Q: What does hybrid DFT (HSE06) give for GaSeBr$_{7}$ in Pc, #7?
A: The calculated band gap is 3.12 eV.

Q: What does DFT (r2SCAN) give for GaInPbF$_{6}$ in P312, #149?
A: The calculated band gap is 3.53 eV.

Task: estimate the hybrid DFT (HSE06) result for CH$_{5}$ClNO$_{3}$PZn in P2$_{1}$/c, #14.
Answer: calculated band gap 6.65 eV

Q: What does r2SCAN+rVV10 give for CoAu$_{2}$(CN)$_{8}$·8H$_{2}$O in P$\bar{1}$, #2?
A: The calculated band gap is 1.90 eV.

Task: estimate the DFT (r2SCAN) result for RuMo$_{3}$Nb$_{4}$ in Pmmm, #47.
Answer: calculated band gap 0.00 eV

Task: estimate the hybrid DFT (HSE06) result for plutonium pentafluoride in I4/m, #87.
Answer: calculated band gap 3.68 eV

Task: estimate the DFT (r2SCAN) result for ZrHf$_{2}$P$_{2}$ in P4/mbm, #127.
Answer: calculated band gap 0.00 eV

Task: estimate the hybrid DFT (HSE06) result for CrMg$_{2}$SrH$_{8}$ in P$\bar{3}$m1, #164.
Answer: calculated band gap 1.22 eV

Task: estimate the DFT (r2SCAN) result for ordered Mg$_{0.2}$Zn$_{0.8}$Pt in P4/mmm, #123.
Answer: calculated band gap 0.00 eV

Q: What does DFT (r2SCAN) give for CsCrTe2O8 in P-3?
A: The calculated band gap is 1.69 eV.

Q: What does hybrid DFT (HSE06) give for CuNaCl$_{4}$ in P2$_{1}$/c, #14?
A: The calculated band gap is 1.78 eV.

Q: What does hybrid DFT (HSE06) give for Ru$_{4}$H$_{3}$BC$_{12}$O$_{12}$ in Cm, #8?
A: The calculated band gap is 3.56 eV.